DFT-LDA gives a 2D sheet of PtZrS₂Se₂ (both in-plane lattice constants changed by -0.75%) a hole mass (harmonic mean over directions) of 0.679 m_e, an energy relative to the unstrained cell of 1.139 meV/atom and a mean in-plane stress, positive in tension of -0.698 N/m.